Simulation summary

Ca2Mn2O5 (space group Pbam); r²SCAN; magnetic moment 0.00 μB/atom